Q: What does DFT (r2SCAN) give for the (100) surface plane of Sc8Ag4Ga3Sn (Pm-3m, #221)?
A: The surface energy is 1.57 J m-2.

Task: estimate the DFT (r2SCAN) result for the (10-10) surface plane of La3Si2 (R-3, #148).
Answer: surface energy 0.84 J m-2

Q: What does DFT (r2SCAN) give for the (0001) surface plane of geikielite (MgTiO3) (R-3, #148)?
A: The surface energy is 1.21 J m-2.

Task: estimate the DFT (r2SCAN) result for the (10-10) surface of HfTiCu (P63/mmc).
Answer: surface energy 1.86 J m-2

Task: estimate the r²SCAN+rVV10 result for the (0001) surface of PdAlTe2 (R-3m).
Answer: surface energy 0.14 J m-2

Q: What does r²SCAN+rVV10 give for the (101) surface of Co4GaGeAs2 (Pm)?
A: The surface energy is 1.83 J m-2.

Task: estimate the r²SCAN+rVV10 result for the (10-1) surface of Rh4GaGeAs2 (P1).
Answer: surface energy 1.20 J m-2

Q: What does r²SCAN+rVV10 give for the (121) surface plane of GdBi17Te17Se18S (P1, #1)?
A: The surface energy is 0.33 J m-2.

Task: estimate the DFT (r2SCAN) result for the (211) surface plane of MnP-type ZrTe.
Answer: surface energy 0.91 J m-2

Q: What does DFT (r2SCAN) give for the (10-17) surface plane of Hf2RhPdSnAs (R3m, #160) (remark: may be polar)?
A: The surface energy is 1.93 J m-2.

Q: What does DFT (r2SCAN) give for the (102) surface plane of Be2SnSiAs4 (I-4, #82)?
A: The surface energy is 0.92 J m-2.

Q: What does r²SCAN+rVV10 give for the (110) surface plane of full-Heusler Fe2TiSn?
A: The surface energy is 1.91 J m-2.